compound, space group, method, remark, ΔH_mix relative to HfP2O6F2 (P-3m1) and HfP2O6Cl2 (P-3m1) [meV per atom]
ClFHfO6P2, #156, rev-vdW-DF2, doubtful: the cell and its end members may not have kept one structure, -1.985